DFT results

- Cs2MgAuAs (space group P4/nmm): DFT (r2SCAN) net magnetization 0.00 μ_B/atom
- AlMoB4 (space group P6/mmm): DFT (r2SCAN) net magnetization 0.00 μ_B/atom
- BiTe2 (space group R-3m): rev-vdW-DF2 net magnetization 0.00 μ_B/atom
- CuCr2O7 (copper(II) dichromate) (space group P21): r²SCAN+U+rVV10 (remark: the magnetic order is undecided) net magnetization 0.10 μ_B/atom
- Ag23PbCdO32P7 (space group P1): r²SCANh net magnetization 0.00 μ_B/atom
- Al7Pd16Zr6 (space group Fm-3m): DFT-LDA net magnetization 0.00 μ_B/atom
- V3La2Sr6LiO16 (space group C2/m): r²SCAN+U (remark: the magnetic order is undecided) net magnetization 0.07 μ_B/atom
- LaSi (lanthanum monosilicide) (space group Cmcm): DFT (r2SCAN) (remark: the magnetic order is undecided) net magnetization 0.08 μ_B/atom
- Cu3ZnInSnO6 (space group C2): hybrid DFT (HSE06) net magnetization 0.00 μ_B/atom
- CdSnO3 (space group R3c): DFT (r2SCAN) net magnetization 0.00 μ_B/atom
- Nb4SeS7 (space group P-3m1): r²SCAN+rVV10 (remark: the magnetic order is undecided) net magnetization 0.00 μ_B/atom
- Au5Ti4C3 (space group P63/mmc): DFT (r2SCAN) net magnetization 0.00 μ_B/atom
- Ti8P9 (space group C2/m): DFT (r2SCAN) net magnetization 0.00 μ_B/atom
- Th8C4O (space group P3m1): DFT (r2SCAN) net magnetization 0.00 μ_B/atom
- Ca3Ba3Li8Si4N12 (space group C2): r²SCAN+rVV10 net magnetization 0.00 μ_B/atom
- KSbS2 (space group P2/c): DFT (PBEsol) net magnetization 0.00 μ_B/atom